Calculated properties

| Formula | Space group | Case | Functional | Remark | Result | experiment |
|---|---|---|---|---|---|---|
| IrRu | #166 | in the unit cell of IrCo | DFT (PBE) | - | calculated band gap 0.0 eV | - |
| fcc copper | - | - | DFT (PBEsol) | - | mean distance to the nearest neighbour 2.516 Å; lattice constant a 3.558 Å; mean distance from the Cu site to its 12 nearest neighbours 2.516 Å | a = 3.61 Å (cubic) |
| In2AlGaO6 | #187 | - | DFT (PBEsol) | - | lattice constant a 3.293 Å; lattice constant c 11.98 Å; density 6.230 g/cm³; mean distance to the nearest neighbour 1.964 Å | - |
| molybdenum | #229 | - | DFT (PBE) | - | density of states within about 0.2 eV of the Fermi level 0.631 states/eV per atom; mean Fermi velocity 7.775 10⁵ m/s; shear modulus (Hill average) 119.0 GPa; Young's modulus (Hill average) 309.4 GPa; elastic constant C11 457.4 GPa; elastic constant C12 158.3 GPa | shear modulus 116 GPa (bcc), Young's modulus 324 GPa (bcc), C11 463.7 GPa (bcc, 298 K), C12 176 GPa (bcc, single crystal, 298 K) |
| SrCa2F6 | #139 | ε_biax = +1% in the (001) plane | DFT-LDA | - | hole mass (harmonic mean over directions) 1.843 m_e; energy relative to the unstrained cell 1.563 meV/atom; mean in-plane stress, positive in tension 1.843 GPa | - |
| platinum diselenide | - | 2D slab, -0.5% in-plane uniaxial strain perpendicular to the shortest lattice vector | GFN1-xTB (tight binding) | doubtful | electron effective mass 0.44 m_e | - |
| B1 lithium chloride | - | uniaxially strained by +1% along [111] | PET-MAD-S 1.6 (machine-learned potential) | - | energy relative to the unstrained cell 0.334 meV/atom; uniaxial stress, positive in tension 0.627 GPa | - |
| B1 potassium hydride | - | - | DFT-LDA | - | mean electronic relative permittivity 2.925; long-wavelength refractive index (mean over directions) 1.710; birefringence (extraordinary less ordinary index) 0.000 | refractive index 1.453 (cubic, at 589 nm) |
| BaMgS2 | #166 | - | r2SCAN+D3(BJ) | - | electron effective mass 0.45 m_e | - |
| WTaSSe3 | P3m1 | - | r2SCAN meta-GGA | - | calculated band gap 0.0 eV | - |
| LaCuSTe | #14 | ε_biax = +0.75% in the (010) plane | HSEsol | - | calculated smallest direct gap 1.031 eV | - |
| ScB3N4 | #25 | in the unit cell of AlB3N4 | r2SCAN+rVV10 | - | density of states within about 0.2 eV of the Fermi level 0.174 states/eV per atom | - |
| Sc2In2GaN5 | R3m | +3% uniaxial strain along [0001] | DFT (PBEsol) | - | hole mass (harmonic mean over directions) 0.452 m_e; energy relative to the unstrained cell 11.21 meV/atom; uniaxial stress, positive in tension 10.60 GPa | - |
| Ag5As | #155 | ε_biax = +1.6% in the (0001) plane | PET-OMAD-S (machine-learned potential) | - | volume 17 Å³/atom | - |
| K2TaNbO6 | #38 | - | DFT-LDA | doubtful: it includes the strain energy of another functional's geometry | formation energy -3.0 eV/atom | - |
| Mo4Se7Te | #8 | uniaxially strained by +1% along [001] | PET-OMat-S+D3(BJ) (machine-learned potential) | - | volume 20 Å³/atom | - |